With LAK on r²SCAN geometries, we obtain for an O atom (bonded to 3 Ga at 1.88 to 1.96 Å) in non-crystalline Ga-Zn oxide of metal composition Ga:Zn = 5:1 (undefected host, quenched structure no. 2) (remark: such values missed their lab check; a learned potential made the glass) a ¹⁷O C_Q of 5.66 MHz.

With r²SCAN with HSE06 band edges + a hydrogenic model with r²SCAN's band mass, we obtain for Nb at the In position (Nb(In)) in bixbyite In2O3 [Ia-3, #206] (substituting at Wyckoff site 24d with 6 O around it at a mean 2.19 Å, best-case growth environment for doping, Nb and In chemical potentials -2.75 and -0.02 eV versus their elemental reservoirs) (remark: not checked against measurements) a defect formation energy at the valence band maximum (q = +1) of -3.02 eV and a defect formation energy at the valence band maximum (q = 0) of -0.44 eV.

Calculations on gaseous RuF2 with ωB97M-V//PBE0-D3(BJ) (remark: spin-orbit coupling is treated only roughly) yield a spin multiplicity of the ground state of 5.

Calculations on Pd at the Si position (Pd(Si)) in 4H-SiC (Si(h) site, total magnetization 1 μ_B (q = +1) and 2 μ_B (q = 0)) with r²SCAN + one-dimensional multiphonon theory with HSE06 coupling (remark: from an extrapolated curve; other routes probably dominate; such values missed their lab check badly, and real capture can be far faster) yield a direct multiphonon hole capture cross-section at room temperature, charge state 0 of 1.3e-16 cm².

Calculations on an ordered monolayer of the alcohol C12H26O (R-OH → RO* + H*, R = dodecyl, H* on a surface anion) on bare monoclinic ZrO2(-111) (2.25 molecules per nm², 1 per cell) with rev-vdW-DF2 (remark: this kind of calculation missed its lab check) yield a ML thickness (top atom of uncoated substrate to top atom of film, leaving out H) of 7.2 Å.

Calculations on the reaction HfCp(OMe)3 → Hf(OMe)3* + C5H5* (HfCp(OMe)3 = (cyclopentadienyl)trimethoxohafnium) on clean Mo(110) (1.12 nm² supercell, gas pressure 10 Pa) with transition-state theory on rev-vdW-DF2//r²SCAN+rVV10 (remark: this method missed its lab check on sticking probabilities; from a constrained structure, not a true saddle; with estimated vibrations) yield a base-10 logarithm of the unimolecular rate constant from the adsorbed state in s⁻¹ at 250 °C of 4.8.

Calculations on one H2O molecule in amorphous Al2O3 (at one cell's lowest site, centred 2.1 Å from the nearest atom of the undisturbed glass, closest contact H to O 1.37 Å) with r²SCAN on r²SCAN+rVV10 geometries (remark: not checked against measurements; a learned potential made the glass; for the intact gas, which may also react with the glass) yield a solution energy E_sol (gas-phase reference, negative = bound) of -0.48 eV.

Calculations on the dissociation of adsorbed Ir(C2H5)F5 into adsorbed Ir(C2H4)F5 and H on Ir(111) with harmonic transition-state theory on r²SCAN+rVV10//rev-vdW-DF2 (remark: the same calculation in rev-vdW-DF2 missed its lab check on barriers; further bonds break past the saddle) yield a log₁₀ of the forward rate constant kf (s⁻¹) at 200 °C of 4.8, a log₁₀ of the forward rate constant kf (s⁻¹) at 300 °C of 6.1, a log₁₀ of the forward rate constant kf (s⁻¹) at 400 °C of 7.0 and a log10 of the backward rate constant in site⁻¹ s⁻¹ at 300 °C and unit coverages of 2.5.

Calculations on Cl diffusing interstitially in TaN [P-62m, #189] (host N pushed off its site and replaced by Cl in the relaxed initial state) with r2SCAN meta-GGA (remark: not checked against measurements; the small cell strains the interstitial, raising its energy; the small cell strains the saddle, raising its energy; a lower path may have been missed) yield an Em (3D diffusion, without ZPE) of 4.21 eV and a migration energy for three-dimensional diffusion including zero-point energy of 4.21 eV.

With HSE06+rVV10 on r²SCAN+rVV10 geometries, we obtain for single Mo atom on free-standing ML 1T-SnS2 with a top-bottom S vacancy pair at the shortest possible separation (remark: not checked against measurements) a ΔE‡ for passage through the sheet, relative to the landing site of 2.09 eV.

Calculations on the reaction AlMe2(OiPr) → AlMe(OiPr)* + Me* (AlMe2(OiPr) = isopropoxodimethylaluminium) at a full inhibitor layer of acetylacetone (enol) (bound by Hacac → C5H7O2* + ½ H2; 2.7 per nm²), less one molecule per cell, on bare Cu(111) (1.48 nm² cell, gas at 10 Pa) with transition-state theory on rev-vdW-DF2//r²SCAN+rVV10 (remark: not checked against measurements; a lower path may exist; from a constrained structure, not a true saddle; the inhibitors move aside, over an unknown barrier; the product can fall back, so it assumes a further step that takes 1 s; with estimated vibrations) yield a lg(r_net / s⁻¹) per site, competing pathways excluded, T = 150 °C of -8.3, a lg(r_net / s⁻¹) per site, competing pathways excluded, T = 250 °C of -6.9 and a lg(r_net / s⁻¹) per site, competing pathways excluded, T = 350 °C of -7.9.

With r²SCAN+rVV10, we obtain for monoclinic P21/c ZrO2 doped with 12.5% Sn on the cation sites (fully relaxed Zr28Sn4O64 supercell, one special quasi-random structure) an effective number of nearest neighbors of Sn of 6.5, an average length of bonds to Sn of 2.113 Å, an effective number of nearest neighbors of Zr of 6.7, an average length of bonds to Zr of 2.140 Å, an effective number of nearest neighbors of O of 3.4 and an average length of bonds to O of 2.138 Å.

With r²SCAN+rVV10, we obtain for zinc blende Ga0.75Sc0.25N with In on 2.08% of the cation sites (stress-free, one quasi-random Ga35Sc12InN48 cell) a Q_Bader(Ga), mean of 1.63 e, a Q_Bader(Sc), mean of 1.88 e, a Q_Bader(In), mean of 1.50 e and a Q_Bader(N), mean of -1.69 e.

Calculations on atomic N on the Si-terminated ZrSi2(021) surface (axes c < a < b, 1.6 N atoms/nm², most stable site) with rev-vdW-DF2 yield a largest shift in a host atom's position of 0.16 Å and a host-lattice distortion energy E_dist of 0.20 eV.

With r²SCAN on HSE06 geometries, we obtain for a Hf self-interstitial (Hf(i)) in m-HfO2 (charge -1, spin 1/2, about C1 symmetry, nucleus: Hf with 7 O at 2.08 to 2.32 Å and 1 Hf at 2.61 Å, 2.61 Å from the atom with the most spin) (remark: hardly checked against measurements for such a metal; the orbital term is left out, and may be large; the isotropic part lacks core polarization) an A_iso(¹⁷⁷Hf) of -10.5 MHz and a ¹⁷⁷Hf dipolar HFC A_dip (A∥ = A_iso + 2A_dip) of 3.59 MHz.

Calculations on an O atom in an interstitial site of the asymmetric 86° (8 -9 1 5)/(4 -3 -1 -15) GB in hcp Ru (rank 11 among 143 sites, lowest MLIP energy first, solute density 0.97 nm⁻²) with r2SCAN meta-GGA (remark: not checked against measurements) yield an energy change on moving the solute from its most stable site in bulk Ru to this site (negative if bound) of -1.83 eV.

Calculations on randomly placed C atoms on N sites in TiN [Fm-3m] (2.9 per 100 lattice sites, or 6% of the N sites) with r²SCAN on PBEsol geometries yield an approximate percentage of the projected density of states at EF on Ti atoms of 89 %, an approximate percentage of the projected density of states at EF on N atoms of 11 % and an approximate percentage of the projected density of states at EF on C atoms of 0.0 %.

Calculations on the gas-phase reaction Ru(iPr-amd)2(CO)2 + H2 → RuH(iPr-amd)(CO)2 + HiPr-amd (iPr-amd: N,N'-diisopropylacetamidinato) with r²SCAN-D4//PBE0-D3(BJ) (remark: not checked against measurements; oxidative addition wasn't searched) yield a HTS − ΣH(separated reactants) at 298 K, one step of 112.5 kJ mol⁻¹.

Calculations on the initial uptake of tetrakis(dimethylamido)hafnium after the inhibitor 3-hexyne (100 Pa; a layer with a one-molecule gap in each cell wherever it stays) on pristine W(110) compared to a-HfO2 with a surface OH density of 6.7 per nm² (partial pressure of the precursor: 10 Pa) with transition-state theory on optB88-vdW//r²SCAN+rVV10 (no better than guessing on published processes) (remark: r2SCAN+rVV10 missed its lab check on sticking probabilities; first steps on ideal surfaces, not a film's selectivity; one patch of a glass that a learned potential made; this approach missed its lab check on selectivity; uptake on W(110) is rough) yield an orders of magnitude by which uptake on W(110) is faster than on HfO2 at 150 °C of -7.8, an orders of magnitude by which uptake on W(110) is faster than on HfO2 at 250 °C of -8.4 and an orders of magnitude by which uptake on W(110) is faster than on HfO2 at 350 °C of -8.7.

Calculations on the aqueous half-reaction [Cu(HS)(H2O)4]⁺ + e⁻ ⇌ [Cu(HS)(H2O)] + 3 H2O (ligand, in any protonation state: sulfide) with r²SCAN-D4/SMD//B3LYP-D4 with 12 explicit outer waters (remark: the method's mean absolute error on like measurements is 0.30 V) yield a standard electrode potential relative to the standard hydrogen electrode (SHE) of 0.24 V.

With r²SCAN+rVV10, we obtain for a free-standing rutile (P42/mnm) GeO2(110) slab with 4 cation layers (1 adsorbed NH3 per face in a 2×1 cell (36 Å²)) (remark: not checked against measurements) a γ_surf (mean of both faces, relative to the crystal and free NH3 at 0 K) of 0.64 J/m^2, a formation energy from bulk rutile (P42/mnm) and free NH3 molecules at 0 K of 177.6 meV per cation and an E_ads per NH3 on the clean slab (negative if exothermic) of -1.759 eV.

Calculations on the encounter complex of SiH2Cl2 and SiH2 preceding the gas-phase insertion that yields SiH3SiHCl2 (calculated as a singlet) with ωB97X-D3(BJ) yield a length of the Si–H bond that is cleaved in the reaction of 1.47 Å, a Mayer bond order of the Si–H bond broken in the reaction of 0.95, an internuclear distance R(Si–Si) of the bond created by the reaction of 3.29 Å, a Si–Si Mayer bond order (bond formed in the reaction) of 0.09, a r_Si–H (bond formed during the reaction) of 3.34 Å and a Mayer bond index of the Si-H bond that the reaction creates of 0.00.

With HSE06 (relaxed in HSE06), we obtain for F occupying the oxygen site in amorphous 2:1:3 In-Ga-Zn oxide (relative to half a molecule each of F2 and O2, electron chemical potential at the CBM, O site with original nearest neighbours Zn at 1.94, 1.97 Å and In at 2.12, 2.27 Å) (remark: a learned potential made the glass; not checked against measurements; one site in one model) a charged-state formation energy (q = +1) of -0.86 eV.

Calculations on a single Cu adatom on the adsorbate-free W-terminated WC(0001) face (not reacted with the substrate) with RPBE (remark: the same calculation in r2SCAN+rVV10 missed its lab check) yield an atomic binding energy to the surface, referenced to the atom in vacuum (positive if bound) of 2.91 eV.

With r2SCAN meta-GGA, we obtain for As on B's site in cubic BAs [F-43m] (in its lowest form at each charge) (remark: not checked against measurements) a principal value of the isotropic elastic dipole tensor, P, for q = 0 (positive = expansive) of 16.0 eV.

With r²SCAN + T-matrix and Boltzmann transport, we obtain for Au at the Ga position (Au(Ga)) in wurtzite GaN [P6_3mc, #186] (isotropic average, defect density 1e20 cm-3, +1 charge state, 3 unpaired spins, electron-phonon scattering not included) (remark: this method missed its lab check on dopants that give free carriers; the defect's scattering is probably a little low; leaves out scattering by the defect's spin or reorientation) a lattice thermal conductivity κL at room temperature including only the force-constant perturbation of the defect of 133 W/m-K.

With r2SCAN meta-GGA, we obtain for an O atom (bonded to 4 Zn; 2.66 Å from the defect) at interstitial H (charge -1; as H on metal; nearest metals Ga at 1.6 Å, Zn at 2.1 Å, In at 3.1 Å, Zn at 3.2 Å and In at 3.3 Å) in amorphous multicomponent oxide with In, Ga and Zn cations in a mole ratio of 3:1:2 (remark: such values missed their lab check; a learned potential made the glass; usually not the lowest form at this charge; includes a lasting rearrangement of the glass) a ¹⁷O C_Q of -0.95 MHz and a quadrupolar asymmetry parameter ηQ of 0.70.

Calculations on an O atom (bonded to 1 Ga and 3 Zn; 3.83 Å from the defect) at interstitial H (charge -1; as a hydroxyl; nearest metals Zn at 2.4 Å, Zn at 2.4 Å, Zn at 2.6 Å, Ga at 2.7 Å and Ga at 2.8 Å) in amorphous multicomponent oxide with In, Ga and Zn cations in a mole ratio of 1:3:6 with r2SCAN meta-GGA (remark: such values missed their lab check; a learned potential made the glass; metals trap two of the electrons, and in HSE06 such forms are almost never as stable as charge +1; includes a lasting rearrangement of the glass) yield a ¹⁷O C_Q of 2.31 MHz and a quadrupolar asymmetry parameter ηQ of 0.57.

With r2SCAN meta-GGA, we obtain for Al on Si's site next to C on Si's site in α-quartz SiO2 [P3221] (charge -1, C1 symmetry, local vibrational mode: the 5th highest of 5, in a phonon gap) a vibration angle of the defect's C atom with respect to the c-axis of 60 °.

Calculations on monolayer puckered GeSe (free-standing) containing N_Se with r²SCAN+rVV10 yield a stable charge state at midgap Fermi level of -1 e.

With ωB97X-D3(BJ), we obtain for gaseous Zr(NH2)2(NMe2)⁻ (singlet, anion of: diamido(dimethylamido)zirconium) an E_ZPE of 3.453 eV.

Calculations on Pd at an interstitial site (Pd(i)) in C [Fd-3m, #227] with HSE06 hybrid DFT (remark: a lower state may be missing; not converged with the cell's size; less sure for a partly filled d or f shell; the host's gap may be too narrow; this method missed its lab check) yield a double acceptor level (-/2-) above Ev of 4.82 eV and a double acceptor level (-/2-) below Ec of 0.48 eV.